Computed values

1. gas-phase reaction GeMe3(OiPr) → GeMe2(OiPr) + Me: a collision-limit estimate on PBE0-D3(BJ) (remark: not checked against measurements) log10 of an upper bound on the high-pressure rate constant in s⁻¹ (200 °C) -17.1, log10 of an upper bound on the high-pressure rate constant in s⁻¹ (300 °C) -10.9, log10 of an upper bound on the high-pressure rate constant in s⁻¹ (400 °C) -6.5
2. gas-phase reaction AsH2(tBu) → AsH(tBu) + H: a collision-limit estimate on ωB97M(2)//PBE0-D3(BJ) (remark: not checked against measurements) log10 of an upper bound on the high-pressure rate constant in s⁻¹ (200 °C) -17.5, log10 of an upper bound on the high-pressure rate constant in s⁻¹ (300 °C) -11.5, log10 of an upper bound on the high-pressure rate constant in s⁻¹ (400 °C) -7.2
3. gas-phase reaction GaCl2(OCH2CF3) → GaCl2 + OCH2CF3: a collision-limit estimate on ωB97M(2)//PBE0-D3(BJ) (remark: not checked against measurements) log10 of an upper bound on the high-pressure rate constant in s⁻¹ (200 °C) -21.8, log10 of an upper bound on the high-pressure rate constant in s⁻¹ (300 °C) -14.5, log10 of an upper bound on the high-pressure rate constant in s⁻¹ (400 °C) -9.4
4. gas-phase reaction MoO2Br2 → MoOBr2 + O: a collision-limit estimate on ωB97M(2)//PBE0-D3(BJ) (remark: not checked against measurements) log10 of an upper bound on the high-pressure rate constant in s⁻¹ (200 °C) -48.7, log10 of an upper bound on the high-pressure rate constant in s⁻¹ (300 °C) -37.1, log10 of an upper bound on the high-pressure rate constant in s⁻¹ (400 °C) -28.9
5. the gas-phase reaction SeMeEt → SeMe + Et: a collision-limit estimate on CCSD(T)//PBE0-D3(BJ) (remark: not checked against measurements) log10 of an upper bound on the high-pressure rate constant in s⁻¹ (200 °C) -9.6, log10 of an upper bound on the high-pressure rate constant in s⁻¹ (300 °C) -4.6, log10 of an upper bound on the high-pressure rate constant in s⁻¹ (400 °C) -1.2
6. gas-phase reaction [ZnI2]2 → 2 ZnI2: a collision-limit estimate on ωB97M-V//PBE0-D3(BJ) (remark: not checked against measurements) log10 of an upper bound on the high-pressure rate constant in s⁻¹ (200 °C) 8.3, log10 of an upper bound on the high-pressure rate constant in s⁻¹ (300 °C) 9.8, log10 of an upper bound on the high-pressure rate constant in s⁻¹ (400 °C) 10.8
7. gas-phase reaction Ge(allyl)2 → Ge(allyl) + allyl: a collision-limit estimate on CCSD(T)//PBE0-D3(BJ) (remark: not checked against measurements; the program warned about an electronic state) log10 of an upper bound on the high-pressure rate constant in s⁻¹ (200 °C) -3.6, log10 of an upper bound on the high-pressure rate constant in s⁻¹ (300 °C) 0.3, log10 of an upper bound on the high-pressure rate constant in s⁻¹ (400 °C) 3.1
8. gas-phase reaction MgCp(OH) → MgCp + OH: a collision-limit estimate on CCSD(T)//PBE0-D3(BJ) (remark: not checked against measurements) log10 of an upper bound on the high-pressure rate constant in s⁻¹ (200 °C) -33.9, log10 of an upper bound on the high-pressure rate constant in s⁻¹ (300 °C) -25.2, log10 of an upper bound on the high-pressure rate constant in s⁻¹ (400 °C) -19.0
9. the gas-phase reaction Si(NMe2)3(NC4H8) → Si(NMe2)3 + NC4H8, NC4H8: pyrrolidino: a collision-limit estimate on CCSD(T)//PBE0-D3(BJ) (remark: not checked against measurements) log10 of an upper bound on the high-pressure rate constant in s⁻¹ (200 °C) -24.6, log10 of an upper bound on the high-pressure rate constant in s⁻¹ (300 °C) -16.6, log10 of an upper bound on the high-pressure rate constant in s⁻¹ (400 °C) -11.0
10. the gas-phase reaction CCl → C + Cl: a collision-limit estimate on ωB97M-V//PBE0-D3(BJ) (remark: not checked against measurements) log10 of an upper bound on the high-pressure rate constant in s⁻¹ (200 °C) -29.8, log10 of an upper bound on the high-pressure rate constant in s⁻¹ (300 °C) -21.9, log10 of an upper bound on the high-pressure rate constant in s⁻¹ (400 °C) -16.4
11. gas-phase reaction NbOI3 → NbOI2 + I: a collision-limit estimate on ωB97M-V//PBE0-D3(BJ) (remark: not checked against measurements; unsure, as CCSD(T) disagrees) log10 of an upper bound on the high-pressure rate constant in s⁻¹ (200 °C) -12.0, log10 of an upper bound on the high-pressure rate constant in s⁻¹ (300 °C) -6.9, log10 of an upper bound on the high-pressure rate constant in s⁻¹ (400 °C) -3.3
12. the gas-phase reaction PMe2(OiPr) → PMe2 + OiPr: a collision-limit estimate on PBE0-D3(BJ) (remark: not checked against measurements) log10 of an upper bound on the high-pressure rate constant in s⁻¹ (200 °C) -17.8, log10 of an upper bound on the high-pressure rate constant in s⁻¹ (300 °C) -11.3, log10 of an upper bound on the high-pressure rate constant in s⁻¹ (400 °C) -6.7